Simulation summary

Cs2AgF4 [I4/mmm, No. 139]
functional: DFT-r2SCAN
Cs 5p PDOS per atom integrated over occupied states: 5.9
mean energy of the filled cesium 5p states measured from the Fermi level: -7.02 eV
Ag 4d PDOS per atom integrated over occupied states: 9.4
mean energy of the filled silver 4d states measured from the Fermi level: -2.98 eV
F 2p PDOS per atom integrated over occupied states: 5.7
mean energy of the filled fluorine 2p states measured from the Fermi level: -3.28 eV

SrPd4SnAs2 [P4/mmm]
functional: DFT-r2SCAN
Pd 4d PDOS per atom integrated over occupied states: 9.3
mean energy of the filled palladium 4d states measured from the Fermi level: -3.20 eV
Sn 5s PDOS per atom integrated over occupied states: 1.4
mean energy of the filled tin 5s states measured from the Fermi level: -7.98 eV
Sn 5p PDOS per atom integrated over occupied states: 2.6
mean energy of the filled tin 5p states measured from the Fermi level: -3.65 eV

Na2CoGaO4 [R-3m, No. 166]
functional: r2SCAN+U
Co 3d PDOS per atom integrated over occupied states: 7.2
cobalt 3d band centre (filled states only, valence band top at zero): -1.80 eV
Ga 4s PDOS per atom integrated over occupied states: 0.5
gallium 4s band centre (filled states only, valence band top at zero): -5.70 eV
Ga 4p PDOS per atom integrated over occupied states: 0.7
gallium 4p band centre (filled states only, valence band top at zero): -3.68 eV

C14 PrMn2 [P63/mmc]
functional: DFT-r2SCAN
Pr 5d PDOS per atom integrated over occupied states: 2.7
mean energy of the filled praseodymium 5d states measured from the Fermi level: -1.53 eV
Mn 3d PDOS per atom integrated over occupied states: 5.4
mean energy of the filled manganese 3d states measured from the Fermi level: -3.35 eV

K2Pd3As [R-3m]
functional: DFT-r2SCAN
K 3p PDOS per atom integrated over occupied states: 6.0
mean energy of the filled potassium 3p states measured from the Fermi level: -14.44 eV
Pd 4d PDOS per atom integrated over occupied states: 9.5
mean energy of the filled palladium 4d states measured from the Fermi level: -2.44 eV
As 4s PDOS per atom integrated over occupied states: 1.6
mean energy of the filled arsenic 4s states measured from the Fermi level: -11.23 eV

ThGeSe [I4/mmm, No. 139]
functional: DFT-r2SCAN
Th 6d PDOS per atom integrated over occupied states: 2.6
Th 5f PDOS per atom integrated over occupied states: 0.6
mean energy of the filled thorium 5f states measured from the Fermi level: -2.14 eV
Ge 4s PDOS per atom integrated over occupied states: 1.4
mean energy of the filled germanium 4s states measured from the Fermi level: -8.00 eV
Ge 4p PDOS per atom integrated over occupied states: 2.6

Rb2Sc2NpS6 [C2/m, No. 12]
functional: r2SCAN+rVV10
S 3p PDOS per atom integrated over occupied states: 4.8
sulfur 3p band centre (filled states only, valence band top at zero): -2.03 eV

LaPdBi [P6_3mc, No. 186]
functional: r2SCAN+rVV10
La 5d PDOS per atom integrated over occupied states: 2.1
mean energy of the filled lanthanum 5d states measured from the Fermi level: -2.67 eV
La 4f PDOS per atom integrated over occupied states: 0.2
mean energy of the filled lanthanum 4f states measured from the Fermi level: -2.05 eV
Pd 4d PDOS per atom integrated over occupied states: 9.3
mean energy of the filled palladium 4d states measured from the Fermi level: -3.18 eV